DFT results

| crystal | symmetry | method | mass density [g/cm^3] | energy relative to competing phases [meV per atom] | cohesive energy (E_coh) [eV per atom] | DOS(EF) [per eV per atom] |
|---|---|---|---|---|---|---|
| PtSbS | No. 198 | r2SCAN+rVV10 | 9.64 | 21 | 4.46 | 0.41 |